Simulation summary

Mn2GaCrO6 (P1)
functional: r²SCAN+U and HSE06
piezoelectric stress coefficient e$_{33}$ maximized over crystal orientation: 1.24 C/m²
highest longitudinal piezoelectric charge constant d: 7.7 pC/N
maximum shear piezoelectric response d$_{shear}$: 13.8 pC/N
abs(d$_h$): 3.4 pC/N
largest longitudinal open-circuit electric field per unit uniaxial stress: 57.2 mV m/N
maximum thickness-mode electromechanical coupling coefficient k_t²: 4.4 %

15R-ZnS
functional: r²SCAN
piezoelectric stress coefficient e$_{33}$ maximized over crystal orientation: 0.17 C/m²
highest longitudinal piezoelectric charge constant d: 1.8 pC/N
maximum shear piezoelectric response d$_{shear}$: 3.4 pC/N
abs(d$_h$): 0.5 pC/N
largest longitudinal open-circuit electric field per unit uniaxial stress: 23.3 mV m/N
maximum thickness-mode electromechanical coupling coefficient k_t²: 0.2 %

Tl$_2$CuAsO$_4$ (P2$_1$, #4)
functional: r²SCAN
piezoelectric stress coefficient e$_{33}$ maximized over crystal orientation: 0.27 C/m²
abs(d$_h$): 17.7 pC/N
maximum effective transverse piezoelectric coefficient e$_{31}$,f: 0.45 C/m²
maximum harvesting FOM (e$_{31}$,f)²/(ε_0ε_r): 1.2 GPa

AuAlCr4S8 (F-43m)
functional: r²SCAN and HSE06
piezoelectric stress coefficient e$_{33}$ maximized over crystal orientation: 0.10 C/m²
highest longitudinal piezoelectric charge constant d: 1.1 pC/N
maximum shear piezoelectric response d$_{shear}$: 2.0 pC/N
abs(d$_h$): 0.0 pC/N
largest longitudinal open-circuit electric field per unit uniaxial stress: 12.0 mV m/N
maximum thickness-mode electromechanical coupling coefficient k_t²: 0.1 %